Computed values

hydroxylated (101) face of α-cristobalite SiO$_2$ with 4.9 OH nm⁻² present as single silanols, band of the Mo-O stretch of O bonded to Mo and Si (mixed with the Si-O stretch of O bonded to Mo and Si; one mode per cell) at the reacting site before the step O-MoCl4* + SiH4 → O-MoHCl3* + SiH3Cl (earlier: MoCl5 binds at O-H and loses Cl as HCl), A$_{cell}$ = 1.6 nm²; rev-vdW-DF2; mean length of the bonds involved in the stretch: 1.803 Å